DFT results

the aqueous cleavage of the Y-O bond of Y(OH)2(H2O)-OY(OH)2(H2O) (a cluster model of Y2O3) by OH⁻, 3 further explicit waters, etchant at 1 mol/L, hydrolysis; ωB97M-V/SMD//B3LYP-D4 (remark: this method missed its lab check; the change with temperature is unreliable; the metal has fewer neighbors than in many solids, so may react far more easily than its film; the metal may hold too few waters; ωB97M-V's barriers on metals are below measured ones; forms with a further bridge, which can be much lower, were left out); Gibbs free energy barrier at 80 °C (largest rise from the reactants or any preceding minimum): 38.3 kJ/mol; log10 of the per-bond transition state theory rate in s⁻¹ at 80 °C in 1 M etchant: 7.2
In–P bond oxidation in In(OH)2(H2O)-PH2 (InP cluster model) by aqueous H2O2, 3 further explicit waters, etchant at 1 mol/L, multistep oxidation; ωB97M-V/SMD//B3LYP-D4 (remark: this method missed its lab check; the change with temperature is unreliable; probably too high, as this functional overestimates saddles with a long O-O bond; the metal has fewer neighbors than in many solids, so may react far more easily than its film; the metal may hold too few waters; ωB97M-V's barriers on metals are below measured ones); Gibbs free energy barrier at 80 °C (largest rise from the reactants or any preceding minimum): 125.8 kJ/mol; log10 of the per-bond transition state theory rate in s⁻¹ at 80 °C in 1 M etchant: -5.7
Si-C bond breaking by OH⁻ in the water-solvated Si(OSiH3)2(OH)-CH3 cluster model of a low-permittivity organosilicate, 3 further explicit waters, etchant at 1 mol/L, associative path; ωB97M-V/SMD//B3LYP-D4 (remark: this method missed its lab check; the change with temperature is unreliable); Gibbs free energy barrier at 80 °C (largest rise from the reactants or any preceding minimum): 140.7 kJ/mol; log10 of the per-bond transition state theory rate in s⁻¹ at 80 °C in 1 M etchant: -8.0
acid hydrolysis of the Si–N bond in the silicon nitride cluster model Si(NH2)2F-NHSiH3 by H3O⁺ in aqueous solution, 4 further explicit waters, etchant at 1 mol/L, associative path; ωB97M-V/SMD//B3LYP-D4 (remark: this method missed its lab check; the change with temperature is unreliable; probably overstates the barrier, as another protonated group would leave first; ωB97M-V's Si-N barriers are far below those from measured etch rates); Gibbs free energy barrier at 80 °C (largest rise from the reactants or any preceding minimum): 33.7 kJ/mol; log10 of the per-bond transition state theory rate in s⁻¹ at 80 °C in 1 M etchant: 7.9; Gibbs free energy barrier at 160 °C (largest rise from the reactants or any preceding minimum): 38.1 kJ/mol; log10 of the per-bond transition state theory rate in s⁻¹ at 160 °C in 1 M etchant: 8.4